First-principles data

Formula  Case  Theory  Remark  Result
copper at the coincidence interface joining Ru(0001) to a graphene bilayer  one solute atom per 0.82 nm², matched at 13:16 surface cells, rotated by 13.9°, graphene strained by -1% and -1%  RPBE+D4  the same calculation in r2SCAN missed its lab check; an idealized interface, with no sites tried inside the graphene  Rice-Wang change in the work of separation per solute atom (negative if embrittling) (solute on the Ru fracture surface) 0.07 eV
C at the coincidence interface of Mo(110) with TiN(001)  one solute atom per 0.84 nm², matched at 12:10 surface cells, rotated by 26.2°, TiN strained by -1.9% and -4.1%  RPBE  the same calculation in r2SCAN missed its lab check; an idealized interface, with no sites tried inside the TiN; the fracture surfaces are metastable  Rice-Wang change in the work of separation per solute atom (negative if embrittling) (solute on the Mo fracture surface) 0.36 eV
interstitial N at the coincidence interface of NiAl(110) with two sheets of graphene  one solute atom per 1.04 nm², matched at 9:20 surface cells, rotated by 30°, graphene strained by 0.8% and -1.2%  RPBE+D4  the same calculation in r2SCAN missed its lab check; an idealized interface, with no sites tried inside the graphene  Rice-Wang change in the work of separation per solute atom (negative if embrittling) (solute on the graphene fracture surface) 4.57 eV
Ge solute at the Σ3 (111)[1-10] STGB in fcc Cu  one solute atom per 0.66 nm²  DFT (r2SCAN)  only its sign was checked against measurements  Rice-Wang change in the work of separation per solute atom (negative if embrittling) (solute at its most stable site on either fracture surface) -0.83 eV; change in the work of separation per area (solute at its most stable site on either fracture surface) -0.20 J/m²
H atom in an interstitial site at the Σ5 (310) symmetric tilt grain boundary with tilt axis [001] in L12 Al<sub>3</sub>Sc  one solute atom per 1.06 nm²  RPBE  not checked against measurements  Rice-Wang change in the work of separation per solute atom (negative if embrittling) (solute at its most stable site on either fracture surface) -0.46 eV
Zr at the Cu(111)/Ta<sub>2</sub>N(0001) coincidence interface (trigonal Ta<sub>2</sub>N, Ta-terminated)  one solute atom per 0.72 nm², matched at 13:9 surface cells, rotated by 13.9°, Ta2N strained by -1.2% and -1.2%  DFT (PBEsol)  the same calculation in r2SCAN missed its lab check; an idealized interface, with no sites tried inside the Ta2N; the conductor would break within itself first  Rice-Wang change in the work of separation per solute atom (negative if embrittling) (solute on the Ta2N fracture surface) 0.25 eV
H segregated at the Σ9 (114)[1-10] symmetric tilt grain boundary in bcc W  one solute atom per 0.85 nm²  DFT (PBEsol)  only its sign in r2SCAN was checked against measurements  Rice-Wang change in the work of separation per solute atom (negative if embrittling) (solute at its most stable site on either fracture surface) -0.71 eV
interstitial H at the metastable form of the Σ5 (310)[001] symmetric tilt grain boundary in θ-CuAl2  one solute atom per 0.91 nm²  RPBE  not checked against measurements; a lower structure may exist  Rice-Wang change in the work of separation per solute atom (negative if embrittling) (solute at its most stable site on either fracture surface) -0.45 eV
cobalt substituted for molybdenum at the (112)[1-10] symmetrical tilt grain boundary in C11b-structured MoSi<sub>2</sub>  one solute atom per 0.82 nm²  DFT (r2SCAN)  not checked against measurements  Rice-Wang change in the work of separation per solute atom (negative if embrittling) (solute left where the cleavage finds it) -1.40 eV; change in the work of separation per area (solute left where the cleavage finds it) -0.27 J/m²; free-surface segregation energy from a substitutional site in bulk MoSi2 (negative if bound) (solute left where the cleavage finds it) -1.97 eV
Zn at the coincidence interface of Ru(0001) with β-Si<sub>3</sub>N<sub>4</sub>(0001)  one solute atom per 1.58 nm², matched at 25:3 surface cells, rotated by 30°, Si3N4 strained by 2.6% and 2.6%  RPBE  the same calculation in r2SCAN missed its lab check; an idealized interface, with no sites tried inside the Si3N4; includes a transfer of charge that parted faces wouldn't have  Rice-Wang change in the work of separation per solute atom (negative if embrittling) (solute on the Si3N4 fracture surface) 0.29 eV
Mg at the (11-21)[1-100] symmetric tilt grain boundary in hcp Ru  one solute atom per 0.84 nm²  DFT (PBEsol)  only its sign in r2SCAN was checked against measurements  Rice-Wang change in the work of separation per solute atom (negative if embrittling) (solute left where the cleavage finds it) -1.31 eV
silicon at the coincidence interface joining Ir(111) to a graphene bilayer  one solute atom per 0.83 nm², matched at 13:16 surface cells, rotated by 13.9°, graphene strained by -0.5% and -0.5%  r2SCAN+rVV10  the same calculation in r2SCAN missed its lab check; an idealized interface, with no sites tried inside the graphene  Rice-Wang change in the work of separation per solute atom (negative if embrittling) (solute on the Ir fracture surface) -0.14 eV; change in the work of separation per area (solute on the Ir fracture surface) -0.03 J/m²
interstitial H at the metastable form of the coincidence interface of Si-terminated NiSi2(111) with O-terminated α-quartz SiO2(0001)  one solute atom per 0.88 nm², matched at 7:4 surface cells, rotated by 19.1°, SiO2 strained by 2.4% and 2.4%  DFT (r2SCAN)  this method missed its lab check; an idealized interface, with no sites tried inside the SiO2; the partner has distorted; the clean interface may be only metastable; the fracture surfaces are metastable; the conductor would break within itself first; the bare oxygen-rich face may have a lower form  Rice-Wang change in the work of separation per solute atom (negative if embrittling) (solute on the NiSi2 fracture surface) -0.23 eV; change in the work of separation per area (solute on the NiSi2 fracture surface) -0.04 J/m²
NiSi (MnP-type), (111) twin boundary, S on Si site  one solute atom per 1.14 nm²  RPBE  not checked against measurements; the cut leaves faces that lie above the crystal's plain ones  Rice-Wang change in the work of separation per solute atom (negative if embrittling) (solute at its most stable site on either fracture surface) -1.65 eV
interstitial O at the Σ3 (112)[1-10] symmetric tilt grain boundary in fluorite CoSi2  one solute atom per 1.04 nm²  DFT (PBEsol)  not checked against measurements; the fracture surfaces are metastable  Rice-Wang change in the work of separation per solute atom (negative if embrittling) (solute at its most stable site on either fracture surface) -1.19 eV
phosphorus at the coincidence-lattice interface of rhodium (111) with the titanium-terminated (111) face of TiN  one solute atom per 1.00 nm², matched at 16:13 surface cells, rotated by 13.9°, TiN strained by -0.4% and -0.4%  RPBE  the same calculation in r2SCAN missed its lab check; an idealized interface, with no sites tried inside the TiN; the conductor would break within itself first  Rice-Wang change in the work of separation per solute atom (negative if embrittling) (solute on the Rh fracture surface) -1.18 eV